First-principles data

r2SCAN predicts that triclinic As4 Be4 Ge1 P2 Sb2 Si3 in #1 has a V/N of 19.9 Å³/atom.
PET-OMAD-S (machine-learned potential) gives Lu2Te3 in R-3 a V/N of 32.2 Å³/atom.